trigonal GaBP2 (P-3m1, #164)
functional: PET-OMat-S (machine-learned potential)
remark: doubtful: it relaxed to a cell whose proportions differ from the given one's by over 8%
atomic volume: 15.2 Å^3/atom

hexagonal Nb4AlC3 (P63/mmc, #194), -0.75% (11-20) biaxial strain
functional: r2SCAN
relative change in the (11-20) interplanar spacing: 0.455 %

Si5Ge3 (P-43m)
functional: B3LYP
calculated direct gap E_g,dir: 1.746 eV

HfNbCN (P21/m)
functional: r2SCAN
average DOS within approximately ±0.4 eV of the Fermi level: 0.318 states/eV per atom
energy relative to the R3m ordering: -8.625 meV per atom